Calculated properties

amorphous InGaZnO₄ generated with a cooling rate of 270 K/ps, O atom (neighbours Zn at 1.88 Å (which has 4 O), Zn at 1.99 Å (5 O), In at 2.09 Å (6 O), In at 2.21 Å (6 O); 2.34 Å from the defect) at interstitial H (charge 0; as H on metal; nearest metals Zn at 1.8 Å, Ga at 2.0 Å, Zn at 2.7 Å, In at 3.1 Å and Ga at 3.1 Å) by LAK on r2SCAN geometries (remark: a learned potential made the glass; the structure isn't a minimum in HSE06; this form is never the stable one in HSE06) -> net s spin on the atom (in its PAW sphere) 0.004 electrons, net p spin on the atom (in its PAW sphere) 0.099 electrons
Ga₂O₃ (amorphous), Ga atom (neighbours O at 1.88, 1.94, 2.08 and 2.31 Å; nearest metal Ga at 2.99 Å; 1.89 Å from the defect) with the most spin in its sphere at an O vacancy (charge +1; the missing O was bonded to 3 Ga; nearest metals Ga at 1.9 Å, Ga at 2.3 Å, Ga at 2.9 Å, Ga at 3.2 Å and Ga at 3.5 Å) by LAK on r2SCAN geometries (remark: a learned potential made the glass; this form is never the stable one in HSE06) -> net s spin on the atom (in its PAW sphere) 0.207 electrons, net p spin on the atom (in its PAW sphere) 0.121 electrons, net d spin on the atom (in its PAW sphere) -0.002 electrons
amorphous 1:2:1 indium-gallium-zinc oxide, H atom (neighbours Ga at 1.71 Å (which has 3 O); nearest O at 2.25 and 2.35 Å) with the most spin in its sphere at interstitial H (charge 0; as H on metal; nearest metals Ga at 1.7 Å, Ga at 2.7 Å, In at 2.9 Å, Ga at 3.0 Å and Ga at 3.1 Å) by LAK on r2SCAN geometries (remark: a learned potential made the glass; this form is never the stable one in HSE06) -> net s spin on the atom (in its PAW sphere) 0.245 electrons
amorphous In-Ga-Zn oxide (In:Ga:Zn = 1:3:2), Ga atom (neighbours O at 1.86, 1.86 and 1.87 Å; H at 1.60 Å; nearest metal Zn at 2.84 Å; 1.6 Å from the defect) at an O vacancy holding two H (charge +1; as one H on metal and a hydroxyl; the missing O was bonded to 2 Ga and 2 Zn; nearest metals Zn at 1.7 Å, Ga at 1.9 Å, Ga at 2.3 Å, Zn at 2.5 Å and Ga at 3.4 Å) by r2SCAN meta-GGA (remark: a learned potential made the glass; it may ionize in a larger cell; this form is never the stable one in HSE06) -> net s spin on the atom (in its PAW sphere) 0.025 electrons, net p spin on the atom (in its PAW sphere) 0.025 electrons, net d spin on the atom (in its PAW sphere) 0.003 electrons
amorphous Ga-Zn oxide (Ga:Zn = 1:1), Ga atom (neighbours O at 1.84, 1.84, 1.84 and 1.86 Å; nearest metal Zn at 3.08 Å; 4.78 Å from the defect) at an O vacancy holding two H (charge +1; as H2; the missing O was bonded to 2 Ga and 2 Zn; nearest metals Ga at 1.9 Å, Zn at 2.4 Å, Zn at 3.0 Å, Zn at 3.0 Å and Ga at 3.1 Å) by LAK on r2SCAN geometries (remark: a learned potential made the glass; this form is never the stable one in HSE06) -> net s spin on the atom (in its PAW sphere) 0.013 electrons, net p spin on the atom (in its PAW sphere) 0.009 electrons, net d spin on the atom (in its PAW sphere) 0.001 electrons
amorphous 3:2:1 indium-gallium-zinc oxide, O atom (neighbours Ga at 1.80 Å (which has 3 O), In at 2.13 Å (6 O), In at 2.61 Å (6 O); 3.09 Å from the defect) at an O vacancy (charge +1; the missing O was bonded to 2 In and 2 Ga; nearest metals Ga at 1.8 Å, Ga at 1.9 Å, In at 2.2 Å, In at 2.4 Å and Ga at 3.5 Å) by r2SCAN meta-GGA (remark: a learned potential made the glass; this form is never the stable one in HSE06) -> net s spin on the atom (in its PAW sphere) 0.005 electrons, net p spin on the atom (in its PAW sphere) 0.069 electrons